First-principles data

NbTa₂AsB₂ (#38) / DFT-LDA / calculated band gap: 0.00 eV
Au, ε = +1.5% along [111], all other strain components zero / r2SCAN meta-GGA / calculated band gap: 0.00 eV; vs experiment: unstrained Au (Fm-3m): band gap 0 eV (a metal, no gap)